Simulation summary

We ran r2SCAN on WAlN2 (space group P-6m2) and found that its cell volume per atom is 9.6 Å³ per atom.
When Mg4SSeTe2 (space group Imm2) is calculated with LDA (remark: doubtful: it includes the strain energy of another functional's geometry), the formation energy is -1.10 eV atom⁻¹.